Computed values

| crystal | symmetry | method | bulk modulus B [GPa] |
|---|---|---|---|
| monoclinic As6Ga2In4Sr3 | P2/m, no. 10 | r2SCAN | 50 |
| Mg2SeS | I-42d | r2SCAN | 55 |
| orthorhombic AgAlMg | Cmcm, no. 63 | r2SCAN | 82 |
| InAl2BiSb2 | P3m1 | r2SCAN+rVV10 | 50 |
| Sc3GeB | Pm-3m | r2SCAN | 89 |
| tetragonal Al14Ga4LiMgSc2Zn2 | P4mm, no. 99 | r2SCAN | 82 |
| orthorhombic Au5Sc6 | Immm, no. 71 | r2SCAN | 98 |
| monoclinic In3Li5Nb5Rh5Tl2 | C2, no. 5 | r2SCAN+rVV10 | 152 |
| tetragonal N15Sr8Ti8 | P-4m2, no. 115 | r2SCAN | 121 |
| tetragonal CuMg4Rh | P4/mcc, no. 124 | r2SCAN | 60 |
| CuInP4 | F222 | r2SCAN | 67 |
| CuAlSi2N4 | Pc | r2SCAN+rVV10 | 232 |
| rhombohedral BrGaIMgTe | R3m, no. 160 | r2SCAN+rVV10 | 22 |
| orthorhombic AuPd2Ra2 | Cmmm, no. 65 | r2SCAN | 45 |
| TiW18O38 | C2/m | r2SCAN | 281 |
| tetragonal O5PbSr4 | I4, no. 79 | r2SCAN | 88 |
| triclinic Ac8O24TmY7 | P-1, no. 2 | r2SCAN | 141 |
| LiNb8O10 | I41/amd | r2SCAN | 172 |
| trigonal Cl6Na2Ti | P-3m1, no. 164 | r2SCAN+rVV10 | 24 |
| Rb3LiCl4 | R-3c | r2SCAN+rVV10 | 19 |
| NaLi3Ag2Sb2 | P-4m2 | r2SCAN | 47 |
| monoclinic Ca4NdO5 | C2/m, no. 12 | r2SCAN | 121 |
| orthorhombic LiNRu7 | Cmc2_1, no. 36 | r2SCAN | 247 |
| orthorhombic B2CoMnW2 | Pmn2_1, no. 31 | r2SCAN | 312 |
| SrCa2 | Immm | r2SCAN | 16 |
| monoclinic CuSbTe | C2/m, no. 12 | r2SCAN+rVV10 | 26 |
| Na2BaGa2O2N2 | P42/m | r2SCAN | 92 |
| hexagonal BiNSr3 | P6_3/mmc, no. 194 | r2SCAN+rVV10 | 42 |
| W5Mo | P-3m1 | r2SCAN+rVV10 | 318 |
| cubic InPd2Sn | Fm-3m, no. 225 | r2SCAN | 125 |
| orthorhombic Cs2NiTe2 | Cmmm, no. 65 | r2SCAN+rVV10 | 26 |
| rhombohedral ordered HgTe0.8Se0.2 | R3m, no. 160 | r2SCAN+rVV10 | 45 |